Calculated properties

We ran DFT-r2SCAN on Te_O in α-Al2O3 (No. 167) (net spin 1 μB at charge +3 and 0 μB at charge +2, in a metastable form at charge +3) (remark: one charge is never the lowest (negative U)) and found that its total mass-weighted distortion ΔQ (+3/+2) is 2.17 amu^½ Å and its largest shift in atomic position between the relaxed +3 and +2 charge states is 0.14 Å.